DFT results

When mobile holes (h⁺) in tetragonal lead titanate is calculated with PBEsol on HSE06 bands + spin-orbit coupling, the drift mobility at 300 K (a) is 87 cm²/(V s) and the drift mobility at 300 K (c) is 36 cm²/(V s).

When electrons in MgZnO2 (Pmc21) is calculated with PBEsol on HSE06 bands, the drift mobility at 300 K is 180 cm²/(V s), the weighted mobility at 300 K is 32 cm²/(V s), the diffusion coefficient at 300 K is 4.7 cm²/s, the momentum relaxation time at 300 K is 34 fs, the acoustic branches share of resistance to nearest 5 percent is 35 and the modelled highest power factor at 300 K is 4.3 μW/(cm K²).